Computed values

| crystal | system | theory | remark | energy of the transition state less that on the clean surface, both relative to the gas [eV] |
|---|---|---|---|---|
| HCOOH* → CHOH* + O* step on the (211) facet of Ir precovered with 1.6 hfac per nm² | 1.82 nm² cell, hfac: hexafluoroacetylacetonate | optB88-vdW//rev-vdW-DF2 | the same calculation in rev-vdW-DF2 missed its lab check on clean surfaces' barriers; the clean surface's cell may differ in width | -0.03 |
| the reaction AlH(CH3)2* → Al(CH3)2* + H* on Al/Ni-terminated NiAl(110) precovered with 3.0 (EtCp) per nm² | 1.64 nm² cell | rev-vdW-DF2 | this method missed its lab check on clean surfaces' barriers; the layer rearranges into a higher form than its reference, and a lower one may exist; the clean surface's cell may differ in width | 0.63 |
| the reaction Co(iPr-dad)2* → Co(CH3CH(CH3)NCHCNCH(CH3)CH3)(iPr-dad)* + H* on Co/Si-terminated CoSi(100) precovered with 20.5 Co per nm² | 1.56 nm² cell, iPr-dad: 1,4-diisopropyl-1,4-diazabutadiene | RPBE//rev-vdW-DF2 | the surface itself rearranges; may include the slab's own magnetism; DFT didn't follow the whole path; it binds differently on the clean surface | -0.55 |
| reaction Rh(acac)(cod)* → Rh(cod)* + acac* on Rh(111) precovered with 10.2 Si per nm² | 1.57 nm² cell, acac: acetylacetonate, cod: 1,5-cyclooctadiene | rev-vdW-DF2 | this method missed its lab check on clean surfaces' barriers; only an estimate, as no saddle converged; it binds differently on the clean surface; the clean surface's value is doubtful | -1.05 |
| reaction Ni(CH2CHCH2)(Cp)* → Ni(CH2CCH2)(Cp)* + H* on Ni-terminated δ-Ni2Si(100) (axes b < a < c) precovered with 5.7 CH3 per nm² | slab cell with a surface area of 1.05 nm² | r2SCAN+rVV10//rev-vdW-DF2 | the same calculation in rev-vdW-DF2 missed its lab check on clean surfaces' barriers; the layer rearranges into a higher form than its reference, and a lower one may exist; it binds differently on the clean surface | 2.08 |
| the reaction CH3OH* → CH3* + OH* on Ru(10-15) precovered with 5.9 C2H5 per nm² | 1.35 nm² cell | rev-vdW-DF2 | this method missed its lab check on clean surfaces' barriers; the layer has a lower arrangement that the search missed; the search may have missed a lower arrangement of the layer; the clean surface was searched harder than the layer | 0.85 |
| reaction Ru(acac)2(CO)2* → Ru(CH3C(O)CC(CH3)O)(acac)(CO)2* + H* on Al-terminated RuAl(100) precovered with 4.3 C2H5 per nm² | 1.61 nm² cell, acac: acetylacetonate | RPBE//rev-vdW-DF2 | it binds differently on the clean surface | 3.93 |
| the reaction Al(CH3)3* → Al(CH3)2* + CH3* on Al/Rh-terminated RhAl(110) precovered with 3.0 PF3 per nm² | 1.01 nm² cell | rev-vdW-DF2 | this method missed its lab check on clean surfaces' barriers; the clean surface's value is doubtful | 0.29 |
| decomposition of SiH2I2* to SiHI2* + H* over silicon-terminated tetragonal WSi2(112) with preadsorbed iodine (5.6 atoms/nm²) | slab cell with a surface area of 1.24 nm² | RPBE//rev-vdW-DF2 | the layer has a lower arrangement that the search missed; the barrier may be too high, as the path starts above the reactants' lowest state; the surface itself rearranges; the layer rearranges into a higher form than its reference, and a lower one may exist; may include a further rebuilding of the surface; a lower path, on which other bonds change too, may exist; it binds differently on the clean surface | 3.32 |
| the reaction NbBr5* → NbBr4* + Br* on Si-terminated NbSi2(10-12) precovered with 5.2 I per nm² | 1.53 nm² cell | r2SCAN+rVV10//rev-vdW-DF2 | the same calculation in rev-vdW-DF2 missed its lab check on clean surfaces' barriers; the saddle has no imaginary mode on a rigid slab; the surface itself rearranges; the layer rearranges into a higher form than its reference, and a lower one may exist; it binds differently on the clean surface | 3.16 |
| reaction CH3* → CH2* + H* on Si-terminated MnP-type RhSi(011) (axes b < a < c) precovered with 8.8 CH3 per nm² | slab cell with a surface area of 1.58 nm² | r2SCAN+rVV10//rev-vdW-DF2 | the same calculation in rev-vdW-DF2 missed its lab check on clean surfaces' barriers; the layer has a lower arrangement that the search missed; counts from the reactant's rearranged layer; the search may have missed a lower arrangement of the layer | 0.75 |
| reaction Mo(CH2CHCH2)Cp(CO)2* + O* → Mo(cyclo[CCHCHCHCH])(CH2CHCH2)(CO)2* + OH* on Mo(321) precovered with 10.8 O per nm² | slab cell with a surface area of 1.67 nm² | r2SCAN+rVV10//rev-vdW-DF2 | the same calculation in rev-vdW-DF2 missed its lab check on clean surfaces' barriers; it binds differently on the clean surface; the clean surface's cell may differ in width | 4.56 |